{"compound": "(2×1)-reconstructed Si(100) surface with each dimer capped by one NH2 and one H and all NH2 on the same side of the row", "system": "band of the Mo-Cl stretch of Cl bonded to Mo (mixed with the wag of NH2 bonded to Si; 2 modes per cell) at the reacting site after the step N-H* + MoO2Cl2 → N-MoO2Cl* + HCl, 1.2 nm² per periodic cell", "method": "PBEsol", "remark": "not checked against measurements; the product may have lower forms", "infrared intensity (per cell, field normal to the surface) [km/mol]": 23}